Calculated properties

cobalt monoboride (CoB) [#63] was studied in HISS, where its mean density of states in a window of roughly ±0.4 eV centred on E_F equals 0.152 states/eV per atom.
ScRhIn5 [#123] was studied in r²SCAN+D3(BJ), where its mean density of states in a window of roughly ±0.4 eV centred on E_F equals 0.319 states/eV per atom.
Within DFT-HSE06, neutral scandium on the palladium site (next to 3 In and 6 Sc) in Sc3Pd2In4 [#174] (cell size N_atoms = 27) is found to have a mean density of states in a window of roughly ±0.4 eV centred on E_F of 0.372 states/eV per atom.
Oxygen substituting for sulfur (site 1 of 2) in Sc6Ge2PS3 [#2] (substitution level 1/9) was studied in r²SCAN+rVV10, where its mean density of states in a window of roughly ±0.4 eV centred on E_F equals 0.240 states/eV per atom.
Within DFT (LDA), nitrogen substituting for carbon in Mo4InGeC2 [#187] (substitution level 1/8) is found to have a mean density of states in a window of roughly ±0.4 eV centred on E_F of 0.601 states/eV per atom.
Within DFT-HSE06, W substituting for Al (site 2 of 2) in D022 VAl3 [I4/mmm] (16.7% W) is found to have a mean density of states in a window of roughly ±0.4 eV centred on E_F of 0.420 states/eV per atom.
Within DFT (LDA), a neutral N vacancy in epsilon-Ti2N [P42/mnm] (24-atom cell) is found to have a mean density of states in a window of roughly ±0.4 eV centred on E_F of 0.639 states/eV per atom.
Within DFT-PBEsol, rhenium substituting for molybdenum (14-fold site) in TiNb2Mo4Al [#166] (substitution level 1/16) is found to have a mean density of states in a window of roughly ±0.4 eV centred on E_F of 0.930 states/eV per atom.
Within r²SCAN+D3(BJ)+SOC, Ti2PBi [P63/mmc] is found to have a mean density of states in a window of roughly ±0.4 eV centred on E_F of 0.526 states/eV per atom.
Cd substituting for Mg (site 4 of 7) in Mg14YSn [Amm2] (1 in 42) was studied in DFT (LDA), where its mean density of states in a window of roughly ±0.4 eV centred on E_F equals 0.475 states/eV per atom.
Within DFT-PBEsol, chlorine substituting for bromine in Cs2MoBr6 [#225] (substitution level 1/24) is found to have a mean density of states in a window of roughly ±0.4 eV centred on E_F of 0.417 states/eV per atom, a spin polarisation near the Fermi level of 99.41 %, a net magnetic moment of the simulation cell (spin only) of 8 μB and a largest local magnetic moment (spin contribution) of 1.531 μB.
A neutral iridium-site vacancy (site 1 of 3) in Hf2Ir5Pt [#55] (cell size N_atoms = 32) was studied in DFT-HSE06, where its mean density of states in a window of roughly ±0.4 eV centred on E_F equals 0.428 states/eV per atom.
Copper substituting for cobalt in Fe5Co [#123] (substitution level 1/4) was studied in DFT-PBEsol, where its mean density of states in a window of roughly ±0.4 eV centred on E_F equals 0.865 states/eV per atom, its spin polarisation near the Fermi level equals 5.18 %, its net magnetic moment of the simulation cell (spin only) equals 52.34 μB and its largest local magnetic moment (spin contribution) equals 2.543 μB.
Within DFT-r2SCAN, Li substituting for Si in CsCl-type RuSi [Pm-3m] (1 in 16) is found to have a mean density of states in a window of roughly ±0.4 eV centred on E_F of 0.187 states/eV per atom.
A neutral Pd vacancy (site 2 of 2) in Pd3Cu3Sn2 [Pmm2] (32-atom cell) was studied in r²SCAN+SOC, where its mean density of states in a window of roughly ±0.4 eV centred on E_F equals 0.349 states/eV per atom.
Zirconium substituting for titanium in TiAgZn6 [#123] (substitution level 1/4) was studied in DFT-PBEsol, where its mean density of states in a window of roughly ±0.4 eV centred on E_F equals 0.354 states/eV per atom.
Oxygen substituting for nitrogen in Sc3GeN2 [#194] (substitution level 1/12) was studied in SCAN+rVV10, where its mean density of states in a window of roughly ±0.4 eV centred on E_F equals 0.218 states/eV per atom.
Hf2Pd2Te7Cl [#164] (middle pair) was studied in optB88-vdW, where its mean density of states in a window of roughly ±0.4 eV centred on E_F equals 0.549 states/eV per atom.
ytterbium nickel borocarbide (YbNi2B2C) [#139] was studied in DFT-HSE06, where its mean density of states in a window of roughly ±0.4 eV centred on E_F equals 0.236 states/eV per atom.
Within BEEF-vdW, nitrogen substituting for oxygen in Sr2CoO2Br2 [#139] (substitution level 1/10) is found to have a mean density of states in a window of roughly ±0.4 eV centred on E_F of 0.272 states/eV per atom, a spin polarisation near the Fermi level of -66.94 %, a net magnetic moment of the simulation cell (spin only) of 12.88 μB and a largest local magnetic moment (spin contribution) of 2.229 μB.
Ir substituting for Co in CoSi [P21/c] (1 in 16) was studied in HISS, where its mean density of states in a window of roughly ±0.4 eV centred on E_F equals 0.097 states/eV per atom.
Ti substituting for Y in Y3Fe4Si4 [I-42m] (1 in 9) was studied in DFT-r2SCAN, where its mean density of states in a window of roughly ±0.4 eV centred on E_F equals 0.777 states/eV per atom.
Within r²SCAN+SOC, Mg2Ir5B2As [#127] is found to have a mean density of states in a window of roughly ±0.4 eV centred on E_F of 0.247 states/eV per atom.
The neutral germanium self-interstitial in BaPd6Ge4 [#187] (cell size N_atoms = 33) was studied in HSEsol, where its mean density of states in a window of roughly ±0.4 eV centred on E_F equals 0.330 states/eV per atom.